Calculated properties

## O vacancy with added NH near the interface of orthorhombic Hf0.5Zr0.5O2(100) on amorphous Al2O3, 0.0 Å into the a-Al2O3 from interface 1
HISS results
remark: one site in one model; not checked against measurements
dissociation energy into the defect plus a free NH radical (positive if bound), charge 0 conserved: 6.62 eV
binding energy (positive if bound) relative to a free NH radical (Fermi level at the CBM of orthorhombic Hf0.5Zr0.5O2): 6.17 eV

## Se vacancy with added NH near the interface of amorphous HfO2 on monolayer WSe2, defect depth 1.6 Å from interface 1, host monolayer WSe2
r2SCAN+rVV10 results
remark: one site in one model; the passivant doesn't stay bonded at the defect; not checked against measurements
dissociation energy into the defect plus a free NH radical (positive if bound), charge -2 conserved: 6.24 eV
binding energy (positive if bound) relative to a free NH radical (Fermi level at the CBM of monolayer WSe2): 6.19 eV